First-principles data

| Formula | Space group | Functional | Remark | Formation energy [eV/atom] |
|---|---|---|---|---|
| Ru$_{4}$CrV$_{5}$ | P4/mmm, No. 123 | MACE-MPA-0 (machine-learned potential) | - | -0.25 |
| B$_{2}$Al$_{5}$As$_{4}$Bi$_{3}$ | R3m, No. 160 | OFR2 | doubtful: it includes the strain energy of another functional's geometry | 0.06 |
| Bi$_{4}$ScY$_{3}$O$_{12}$ | Pm, No. 6 | HSE06 | - | -2.26 |
| GaFe$_{7}$ | I4/mmm, No. 139 | rMS-RPBEl | doubtful: it includes the strain energy of another functional's geometry | -0.08 |